Calculations on an H atom (of a hydroxyl; nearest O at 1.073 and 1.34 Å; its O has Zn at 1.91 Å (which has 4 O), In at 2.16 Å (5 O), In at 2.17 Å (6 O)) at interstitial H (charge +1; as a hydroxyl; nearest metals Zn at 2.4 Å, Zn at 2.5 Å, In at 2.6 Å, In at 2.7 Å and In at 2.7 Å) in amorphous ternary oxide containing indium and zinc in a mole ratio of 1 to 3 with HSE06 on r2SCAN geometries (remark: such values missed their lab check, which had only other elements; a learned potential made the glass) yield a ²H quadrupole coupling constant C_Q of 0.076 MHz and a quadrupolar asymmetry parameter ηQ of 0.13. Calculations on an H atom (of a hydroxyl; nearest O at 0.971 and 2.10 Å; its O has Ga at 1.93 Å (which has 5 O), Zn at 2.18 Å (5 O), Zn at 2.24 Å (5 O)) at interstitial H (charge +1; as a hydroxyl; nearest metals Ga at 2.3 Å, Zn at 2.6 Å, Zn at 2.6 Å, Ga at 3.0 Å and Zn at 3.3 Å) in amorphous Ga-Zn oxide (Ga:Zn = 2:1) with HSE06 on r2SCAN geometries (remark: such values missed their lab check, which had only other elements; a learned potential made the glass) yield a ²H quadrupole coupling constant C_Q of 0.286 MHz and a quadrupolar asymmetry parameter ηQ of 0.04. Calculations on an H atom (neighbours Ga at 1.62 Å (which has 3 O), In at 2.07 Å (5 O); nearest O at 2.76 and 2.78 Å) at an O vacancy holding one H (charge +1; as H on metal; the missing O was bonded to 1 In and 2 Ga; nearest metals Ga at 1.6 Å, In at 2.3 Å, Ga at 2.7 Å, Ga at 2.9 Å and Ga at 3.2 Å) in amorphous ternary oxide containing indium and gallium in a mole ratio of 1 to 5 with DFT (r2SCAN) (remark: such values missed their lab check, which had only other elements; a learned potential made the glass; includes a lasting rearrangement of the glass) yield a ²H quadrupole coupling constant C_Q of 0.065 MHz and a quadrupolar asymmetry parameter ηQ of 0.36. Calculations on an H atom (neighbours Ga at 1.55 Å (which has 3 O), Ga at 2.13 Å (3 O); nearest O at 2.69 and 2.76 Å) at an O vacancy holding one H (charge -1; as H on metal; the missing O was bonded to 3 Ga; nearest metals Ga at 1.6 Å, Ga at 2.1 Å, Ga at 2.2 Å, Zn at 3.2 Å and Ga at 3.6 Å) in amorphous Ga-Zn oxide (Ga:Zn = 5:1) with HSE06 on r2SCAN geometries (remark: such values missed their lab check, which had only other elements; a learned potential made the glass; metals trap two of the electrons) yield a ²H quadrupole coupling constant C_Q of 0.085 MHz and a quadrupolar asymmetry parameter ηQ of 0.10. Calculations on an H atom (neighbours Ga at 1.57 Å (which has 4 O), Ga at 2.07 Å (3 O); nearest O at 2.36 and 2.46 Å) at an O vacancy holding one H (charge -1; as H on metal; the missing O was bonded to 3 Ga; nearest metals Ga at 1.4 Å, Ga at 1.7 Å, Ga at 2.1 Å, Ga at 3.1 Å and Ga at 3.5 Å) in Ga₂O₃ in the amorphous state with HSE06 on r2SCAN geometries (remark: such values missed their lab check, which had only other elements; a learned potential made the glass; metals trap two of the electrons) yield a ²H quadrupole coupling constant C_Q of 0.073 MHz and a quadrupolar asymmetry parameter ηQ of 0.23. Calculations on an H atom (of a hydroxyl; nearest O at 0.970 and 2.20 Å; its O has Ga at 1.93 Å (which has 5 O), Ga at 1.93 Å (4 O)) at interstitial H (charge +1; as a hydroxyl; nearest metals Ga at 2.5 Å, Ga at 2.5 Å, Zn at 2.9 Å, In at 3.0 Å and In at 4.0 Å) in amorphous indium gallium zinc oxide with an atomic ratio of In:Ga:Zn = 1:2:1 with LAK on r2SCAN geometries (remark: such values missed their lab check, which had only other elements; a learned potential made the glass; includes a lasting rearrangement of the glass) yield a ²H quadrupole coupling constant C_Q of 0.283 MHz and a quadrupolar asymmetry parameter ηQ of 0.09. Calculations on an H atom (neighbours Zn at 1.77 Å (which has 4 O), In at 1.85 Å (5 O); nearest O at 2.52 and 2.54 Å) at interstitial H (charge -1; as H on metal; nearest metals Zn at 1.8 Å, In at 1.8 Å, In at 2.7 Å, Zn at 3.3 Å and Zn at 3.3 Å) in amorphous indium gallium zinc oxide with an atomic ratio of In:Ga:Zn = 3:2:1 with DFT (r2SCAN) (remark: such values missed their lab check, which had only other elements; a learned potential made the glass; usually not the lowest form at this charge) yield a ²H quadrupole coupling constant C_Q of 0.057 MHz and a quadrupolar asymmetry parameter ηQ of 0.33. With LAK on r2SCAN geometries, we obtain for an H atom (neighbours Ga at 1.66 Å (which has 4 O), Zn at 1.68 Å (3 O); nearest O at 2.56 and 2.59 Å) at interstitial H (charge -1; as H on metal; nearest metals Ga at 1.7 Å, Zn at 1.7 Å, Ga at 2.6 Å, Zn at 2.9 Å and Zn at 3.3 Å) in amorphous ternary oxide containing gallium and zinc in a mole ratio of 1 to 2 (remark: such values missed their lab check, which had only other elements; a learned potential made the glass; usually not the lowest form at this charge) a ²H quadrupole coupling constant C_Q of 0.077 MHz and a quadrupolar asymmetry parameter ηQ of 0.39. With DFT (r2SCAN), we obtain for an H atom (of a hydroxyl; nearest O at 0.971 and 2.47 Å; its O has Ga at 2.18 Å (which has 5 O), In at 2.21 Å (6 O), In at 2.45 Å (4 O)) at interstitial H (charge -1; as a hydroxyl; nearest metals Ga at 2.5 Å, In at 2.7 Å, Ga at 2.9 Å, In at 2.9 Å and Ga at 3.1 Å) in amorphous In-Ga-Zn oxide (In:Ga:Zn = 2:3:1) (remark: such values missed their lab check, which had only other elements; a learned potential made the glass; metals trap two of the electrons, and in HSE06 such forms are almost never as stable as charge +1) a ²H quadrupole coupling constant C_Q of 0.291 MHz and a quadrupolar asymmetry parameter ηQ of 0.02. Calculations on an H atom (of a hydroxyl; nearest O at 0.968 and 2.17 Å; its O has Zn at 2.01 Å (which has 4 O), In at 2.17 Å (5 O)) at interstitial H (charge +1; as a hydroxyl; nearest metals Zn at 2.4 Å, In at 2.7 Å, In at 2.8 Å, In at 3.0 Å and In at 3.5 Å) in amorphous ternary oxide containing indium and zinc in a mole ratio of 5 to 1 with DFT (r2SCAN) (remark: such values missed their lab check, which had only other elements; a learned potential made the glass) yield a ²H quadrupole coupling constant C_Q of 0.295 MHz and a quadrupolar asymmetry parameter ηQ of 0.02. With DFT (r2SCAN), we obtain for an H atom (of a hydroxyl; nearest O at 0.971 and 2.37 Å; its O has Ga at 1.96 Å (which has 5 O), In at 2.23 Å (6 O)) at interstitial H (charge +1; as a hydroxyl; nearest metals Ga at 2.5 Å, Ga at 2.7 Å, Ga at 2.7 Å, In at 2.7 Å and Ga at 3.3 Å) in amorphous ternary oxide containing indium and gallium in a mole ratio of 1 to 2 (remark: such values missed their lab check, which had only other elements; a learned potential made the glass) a ²H quadrupole coupling constant C_Q of 0.281 MHz and a quadrupolar asymmetry parameter ηQ of 0.06. Calculations on an H atom (neighbours Zn at 1.65 Å (which has 3 O), Zn at 1.79 Å (4 O); nearest O at 2.67 and 2.68 Å) at interstitial H (charge -1; as H on metal; nearest metals Zn at 1.6 Å, Zn at 1.8 Å, Ga at 2.8 Å, Zn at 2.9 Å and Zn at 2.9 Å) in amorphous ternary oxide containing gallium and zinc in a mole ratio of 1 to 1 with LAK on r2SCAN geometries (remark: such values missed their lab check, which had only other elements; a learned potential made the glass; usually not the lowest form at this charge) yield a ²H quadrupole coupling constant C_Q of 0.065 MHz and a quadrupolar asymmetry parameter ηQ of 0.21. Calculations on an H atom (neighbours Zn at 1.92 Å (which has 4 O), In at 1.95 Å (5 O), In at 2.11 Å (5 O); nearest O at 2.39 and 2.39 Å) at interstitial H (charge -1; as H on metal; nearest metals Zn at 1.9 Å, In at 1.9 Å, In at 2.1 Å, In at 3.1 Å and In at 3.2 Å) in amorphous indium gallium zinc oxide with an atomic ratio of In:Ga:Zn = 3:1:1 with LAK on r2SCAN geometries (remark: such values missed their lab check, which had only other elements; a learned potential made the glass; usually not the lowest form at this charge; includes a lasting rearrangement of the glass) yield a ²H quadrupole coupling constant C_Q of -0.028 MHz and a quadrupolar asymmetry parameter ηQ of 0.63. With HSE06 on r2SCAN geometries, we obtain for an H atom (neighbours In at 2.01 Å (which has 5 O), In at 2.02 Å (4 O), In at 2.41 Å (5 O); nearest O at 2.80 and 2.81 Å) at an O vacancy holding one H (charge -1; as H on metal; the missing O was bonded to 3 In; nearest metals In at 2.0 Å, In at 2.1 Å, In at 2.3 Å, In at 3.1 Å and In at 3.3 Å) in amorphous indium gallium zinc oxide with an atomic ratio of In:Ga:Zn = 4:1:1 (remark: such values missed their lab check, which had only other elements; a learned potential made the glass; metals trap two of the electrons, and in HSE06 such forms are almost never as stable as charge +1; includes a lasting rearrangement of the glass) a ²H quadrupole coupling constant C_Q of 0.042 MHz and a quadrupolar asymmetry parameter ηQ of 0.43. Calculations on an H atom (neighbours In at 1.80 Å (which has 4 O), In at 1.99 Å (5 O); nearest O at 2.65 and 2.69 Å) at an O vacancy holding two H (charge 0; as two H on metals; the missing O was bonded to 2 In, 1 Ga and 1 Zn; nearest metals Zn at 2.1 Å, Ga at 2.1 Å, In at 2.2 Å, In at 2.3 Å and In at 3.4 Å) in amorphous In-Ga-Zn oxide (In:Ga:Zn = 5:1:3) with LAK on r2SCAN geometries (remark: such values missed their lab check, which had only other elements; a learned potential made the glass) yield a ²H quadrupole coupling constant C_Q of 0.078 MHz and a quadrupolar asymmetry parameter ηQ of 0.07. With HSE06 on r2SCAN geometries, we obtain for an H atom (neighbours Zn at 1.72 Å (which has 2 O), Zn at 1.80 Å (3 O); nearest O at 2.75 and 2.79 Å) at an O vacancy holding one H (charge -1; as H on metal; the missing O was bonded to 4 Zn; nearest metals Zn at 1.6 Å, Zn at 1.8 Å, Zn at 1.8 Å, Zn at 2.5 Å and Zn at 3.4 Å) in amorphous ternary oxide containing gallium and zinc in a mole ratio of 1 to 5 (remark: such values missed their lab check, which had only other elements; a learned potential made the glass; metals trap two of the electrons, and in HSE06 such forms are almost never as stable as charge +1) a ²H quadrupole coupling constant C_Q of 0.066 MHz and a quadrupolar asymmetry parameter ηQ of 0.12. With HSE06 on r2SCAN geometries, we obtain for an H atom (of a hydroxyl; nearest O at 0.984 and 1.92 Å; its O has Ga at 1.95 Å (which has 4 O), Zn at 2.23 Å (5 O), In at 2.42 Å (5 O)) at an O vacancy holding two H (charge +2; as one H on metal and a hydroxyl; the missing O was bonded to 1 In, 1 Ga and 1 Zn; nearest metals Ga at 2.0 Å, In at 2.2 Å, Zn at 2.2 Å, Ga at 3.2 Å and Ga at 3.8 Å) in amorphous In-Ga-Zn oxide (In:Ga:Zn = 1:4:1) (remark: such values missed their lab check, which had only other elements; a learned potential made the glass) a ²H quadrupole coupling constant C_Q of 0.237 MHz and a quadrupolar asymmetry parameter ηQ of 0.04. Calculations on an H atom (of a hydroxyl; nearest O at 0.968 and 2.60 Å; its O has Zn at 2.05 Å (which has 5 O), In at 2.26 Å (6 O), In at 2.27 Å (6 O)) at interstitial H (charge +1; as a hydroxyl; nearest metals Zn at 2.5 Å, In at 2.7 Å, In at 2.8 Å, In at 2.8 Å and In at 3.4 Å) in amorphous indium gallium zinc oxide with an atomic ratio of In:Ga:Zn = 10:1:1 with DFT (r2SCAN) (remark: such values missed their lab check, which had only other elements; a learned potential made the glass) yield a ²H quadrupole coupling constant C_Q of 0.298 MHz and a quadrupolar asymmetry parameter ηQ of 0.03. With LAK on r2SCAN geometries, we obtain for an H atom (neighbours Zn at 1.66 Å (which has 3 O), Zn at 1.66 Å (3 O); nearest O at 2.66 and 2.76 Å) at an O vacancy with one H 3.5 Å away (charge -1; as H on metal; the missing O was bonded to 1 In and 3 Zn; the metals nearest to the vacant site are In at 1.6 Å, In at 1.8 Å, Zn at 2.0 Å, Zn at 3.6 Å and In at 3.9 Å) in a-InGaZnO₄ (cooling rate 270 K/ps) (remark: such values missed their lab check, which had only other elements; a learned potential made the glass; metals trap two of the electrons, and in HSE06 such forms are almost never as stable as charge +1; includes a lasting rearrangement of the glass) a ²H quadrupole coupling constant C_Q of 0.067 MHz and a quadrupolar asymmetry parameter ηQ of 0.47. Calculations on an H atom (neighbours Zn at 1.69 Å (which has 3 O), In at 2.08 Å (5 O), Zn at 2.16 Å (4 O); nearest O at 2.63 and 2.84 Å) at an O vacancy holding one H (charge +1; as H on metal; the missing O was bonded to 2 In and 2 Zn; nearest metals Zn at 2.0 Å, In at 2.1 Å, Zn at 2.1 Å, In at 2.5 Å and Zn at 2.9 Å) in amorphous In-Zn oxide (In:Zn = 1:2) with HSE06 on r2SCAN geometries (remark: such values missed their lab check, which had only other elements; a learned potential made the glass) yield a ²H quadrupole coupling constant C_Q of 0.042 MHz and a quadrupolar asymmetry parameter ηQ of 0.33. Calculations on an H atom (neighbours Zn at 1.66 Å (which has 3 O), Zn at 1.68 Å (3 O); nearest O at 2.56 and 2.59 Å) at interstitial H (charge -1; as H on metal; nearest metals Zn at 1.7 Å, Zn at 1.7 Å, Zn at 2.6 Å, In at 2.6 Å and In at 3.3 Å) in amorphous ternary oxide containing indium and zinc in a mole ratio of 1 to 5 with DFT (r2SCAN) (remark: such values missed their lab check, which had only other elements; a learned potential made the glass; usually not the lowest form at this charge) yield a ²H quadrupole coupling constant C_Q of -0.045 MHz and a quadrupolar asymmetry parameter ηQ of 0.53.